formula, space group, system, theory, remark, result
tantalum nickel sulfide, "Cmcm, no. 63", positive charge carriers (holes), HSE06 + SOC, -, (PF/τ)_max (300 K) 10 ×10¹⁰ W/(m K² s); (PF/τ)_max (600 K) 19 ×10¹⁰ W/(m K² s); (PF/τ)_max (900 K) 23 ×10¹⁰ W/(m K² s)
NiSi3P4, I-42m, electrons, r²SCAN + SOC, "The undoped crystal's own electrons and holes change the coefficient by 10 μV/K or more up to 10¹⁹ per cm³ at 600 K and up to 10²⁰ at 900 K, and the second set's often at heavier doping and lower temperature too. Those values hang on the gap, and on giving electrons and holes the same relaxation time. r2SCAN usually makes a gap too narrow. HSE06 gives these bands a gap of 0.90 eV", maximum S²σ/τ at 300 K for abs(S) ≥ 100 μV/K 14 ×10¹⁰ W/(m K² s)
Yb2CdSb2, Cmc21, electrons, r²SCAN + SOC, "The undoped crystal's own electrons and holes change the coefficient by 10 μV/K or more up to 10²⁰ per cm³ at 300 K, up to 10²¹ at 600 K and up to 10²¹ at 900 K, and the second set's often at heavier doping and lower temperature too. Those values hang on the overlap, and on giving electrons and holes the same relaxation time. r2SCAN can close a real gap. HSE06 gives these bands no gap", (PF/τ)_max (300 K) 8.2 ×10¹⁰ W/(m K² s); (PF/τ)_max (600 K) 20 ×10¹⁰ W/(m K² s); (PF/τ)_max (900 K) 33 ×10¹⁰ W/(m K² s)
TlHCO2, Pnna, electrons, HSE06 + SOC, -, maximum S²σ/τ at 300 K for abs(S) ≥ 100 μV/K 4.3 ×10¹⁰ W/(m K² s)
La3Si2O8Cl, "C2/c, no. 15", electron carriers, r²SCAN + SOC, "The electrons are so heavy that they may hop rather than move in bands, which the calculation assumes", (PF/τ)_max (300 K) 1.7 ×10¹⁰ W/(m K² s); (PF/τ)_max (600 K) 1.1 ×10¹⁰ W/(m K² s); (PF/τ)_max (900 K) 0.84 ×10¹⁰ W/(m K² s)
Sb2OTe2, "C2/m, no. 12", electron carriers, HSE06 + SOC, -, (PF/τ)_max (300 K) 16 ×10¹⁰ W/(m K² s); (PF/τ)_max (600 K) 30 ×10¹⁰ W/(m K² s); (PF/τ)_max (900 K) 40 ×10¹⁰ W/(m K² s)
3R-WS2, R3m, electrons, r²SCAN + SOC, "The undoped crystal's own electrons and holes change the coefficient by 10 μV/K or more up to 10¹⁸ per cm³ at 900 K, and the second set's often at heavier doping and lower temperature too. Those values hang on the gap, and on giving electrons and holes the same relaxation time. r2SCAN usually makes a gap too narrow. HSE06 gives these bands a gap of 1.45 eV", maximum S²σ/τ at 300 K for abs(S) ≥ 100 μV/K 12 ×10¹⁰ W/(m K² s)
Cu2HgGeTe2S2, Fmm2, holes, r²SCAN + SOC, "The undoped crystal's own electrons and holes change the coefficient by 10 μV/K or more up to 10²⁰ per cm³ at 300 K, up to 10²⁰ at 600 K and up to 10²¹ at 900 K, and the second set's often at heavier doping and lower temperature too. Those values, of which some even have their sign reversed, hang on the overlap, and on giving electrons and holes the same relaxation time. r2SCAN can close a real gap. HSE06 gives these bands a gap of 0.40 eV", maximum S²σ/τ at 300 K for abs(S) ≥ 100 μV/K 13 ×10¹⁰ W/(m K² s)
PZT 50/50, "Cm, no. 8", positive charge carriers (holes), r²SCAN + SOC, -, maximum S²σ/τ at 300 K for abs(S) ≥ 100 μV/K 3.8 ×10¹⁰ W/(m K² s)
SnGe3Te4, "Pmn2_1, no. 31", positive charge carriers (holes), HSE06 + SOC, -, (PF/τ)_max (300 K) 21 ×10¹⁰ W/(m K² s); (PF/τ)_max (600 K) 60 ×10¹⁰ W/(m K² s); (PF/τ)_max (900 K) 92 ×10¹⁰ W/(m K² s)
Sr4SnS5, "I4, no. 79", positive charge carriers (holes), HSE06 + SOC, -, (PF/τ)_max (300 K) 27 ×10¹⁰ W/(m K² s); (PF/τ)_max (600 K) 38 ×10¹⁰ W/(m K² s); (PF/τ)_max (900 K) 41 ×10¹⁰ W/(m K² s)
Ag(C4H4N2)(NO2), C2/c, electrons, r²SCAN + SOC, -, (PF/τ)_max (300 K) 5.8 ×10¹⁰ W/(m K² s); (PF/τ)_max (600 K) 14 ×10¹⁰ W/(m K² s); (PF/τ)_max (900 K) 18 ×10¹⁰ W/(m K² s)
Ba2Nb2O7, "Cmc2_1, no. 36", electron carriers, HSE06 + SOC, -, maximum S²σ/τ at 300 K for abs(S) ≥ 100 μV/K 5.0 ×10¹⁰ W/(m K² s)
Ca6ZrS8, "Fm-3m, no. 225", positive charge carriers (holes), r²SCAN + SOC, -, maximum S²σ/τ at 300 K for abs(S) ≥ 100 μV/K 9.8 ×10¹⁰ W/(m K² s)
TlLuTe2, "R-3m, no. 166", electron carriers, r²SCAN + SOC, "The undoped crystal's own electrons and holes change the coefficient by 10 μV/K or more up to 10¹⁸ per cm³ at 600 K and up to 10¹⁹ at 900 K, and the second set's often at heavier doping and lower temperature too. Those values hang on the gap, and on giving electrons and holes the same relaxation time. r2SCAN usually makes a gap too narrow. HSE06 gives these bands a gap of 0.79 eV", (PF/τ)_max (300 K) 28 ×10¹⁰ W/(m K² s); (PF/τ)_max (600 K) 56 ×10¹⁰ W/(m K² s); (PF/τ)_max (900 K) 83 ×10¹⁰ W/(m K² s)
CdBe4Te5, "I-4m2, no. 119", positive charge carriers (holes), r²SCAN + SOC, -, (PF/τ)_max (300 K) 5.4 ×10¹⁰ W/(m K² s); (PF/τ)_max (600 K) 15 ×10¹⁰ W/(m K² s); (PF/τ)_max (900 K) 28 ×10¹⁰ W/(m K² s)